* SiHBr₃_ads → SiBr₃_ads + H_ads on silicon-terminated TaSi₂(101̄2): rev-vdW-DF2 (remark: not checked against measurements) reaction energy with each species adsorbed separately -1.01 eV
* ZnInGaO₄ (R3m), point defect Fᵢ, ordered model, q = -1, n_def = 1×10²⁰ cm⁻³, without phonon-carrier scattering: PBEsol (partly with r²SCAN force constants) + T-matrix and Boltzmann transport (remark: the same calculation in r2SCAN missed its lab check on dopants that give free carriers; the defect's scattering is probably a little low; the real, disordered material conducts heat much less well) average phonon-defect relaxation rate 1/τ at 0.5 THz, force-constant change only 0.030 ns⁻¹, average phonon-defect relaxation rate 1/τ at 1 THz, force-constant change only 0.46 ns⁻¹, average phonon-defect relaxation rate 1/τ at 1.5 THz, force-constant change only 2.3 ns⁻¹, average phonon-defect relaxation rate 1/τ at 2 THz, force-constant change only 10 ns⁻¹, average phonon-defect relaxation rate 1/τ at 3 THz, force-constant change only 32 ns⁻¹, average phonon-defect relaxation rate 1/τ at 4 THz, force-constant change only 37 ns⁻¹
* the reaction Al(C2H5)2(Cp)* → Al(C2H5)(Cp)* + C2H5* on Al/Rh-terminated RhAl(110): harmonic transition-state theory on rev-vdW-DF2 (remark: this method missed its lab check on barriers) 200 °C forward rate constant, log10(k/s⁻¹) 10.8, 300 °C forward rate constant, log10(k/s⁻¹) 11.2, 400 °C forward rate constant, log10(k/s⁻¹) 11.4, 300 °C reverse rate constant per site at unit coverages, log10(k/s⁻¹) 8.4, log10 γ at 300 °C, γ = reaction probability per gas-surface collision 0.0
* gas-phase MoF₆ + Al(C₂H₅)₃ ligand-exchange product complex before dissociation into Mo(C₂H₅)F₅ and Al(C₂H₅)₂F, singlet state: ωB97M-V//ωB97X-D3(BJ) (remark: not checked against measurements) ΔH_298 with respect to the isolated reactants -203.4 kJ mol⁻¹